DFT results

[r²SCAN+rVV10] TiN(110) with a CuZn(110) overlayer: work of separation = 2.84 J/m2, adhesion work (no more than twice the surface energy of the metal) = 2.84 J/m2, contact angle θ = 41 deg, interlayer distance at the interface = 2.14 angstrom
[r²SCAN+rVV10] Cr2AlC(0001) (P6_3/mmc) on top of Ca3SnO(110) (Pm-3m) (remark: this method failed a lab check: work of separation): work of separation = 1.49 J/m2
[r²SCAN+rVV10] ZnGa2O4(100) (Fd-3m) on top of Nb2Se9(001) (P-1): work of separation = 0.74 J/m2, shortest interatomic distance across the interface = 2.06 angstrom, interface dipole (ID) = 0.22 eV
[r²SCAN+rVV10] OsB2(210) with an AgMg(110) overlayer: work of separation = 2.51 J/m2, adhesion work (no more than twice the surface energy of the metal) = 2.18 J/m2, contact angle θ = 0 deg, interlayer distance at the interface = 1.37 angstrom